Simulation summary

DFT (PBEsol) gives the band of the bend of CH bonded to two C and Hf (mixed with the C-C stretch of CH bonded to two C and Hf; the 4th highest in wavenumber of 6 such; 2 modes per cell) at the reacting site after the step Si-H* + Hf(MeCp)2Me(OMe) → Si-Hf(MeCp)2(OMe)* + CH4 on H/Si(100)-(2×1) at 1 ML coverage (one H on each dimerized Si) (cell area 1.2 nm²) (remark: the product may have lower forms) an intensity-weighted mean harmonic frequency of 926 cm⁻¹.
DFT (PBEsol) predicts that the band of the Si-O stretch of OH bonded to Si (mixed with the bend of OH bonded to Si; motion of the slab's own bonds; the higher in wavenumber of 2 such; one mode per cell) at the reacting site before the step O-H* + Hf(NEtMe)4 → O-Hf(NEtMe)3* + HNEtMe on amorphous SiO2 with 4.1 OH per nm² (1.5 nm² cell) (remark: such values missed their lab check in r2SCAN+rVV10; one small patch, and a learned potential made the glass) has a wave number (harmonic) of 1057 cm⁻¹.